Computed values

Crystal & Space group & System & Functional & Result \\
\hline
SrSbSe3 & P212121 & - & the study of doping limits (r2SCAN+rVV10, against HSE06's band edges) & n-type doping limit below the conduction-band bottom 0.09 eV; p-type doping limit above the valence-band top -0.04 eV \\
Mg4Rh7As6 & Im-3m & (110) surface & r2SCAN & surface energy 1.28 J/m² \\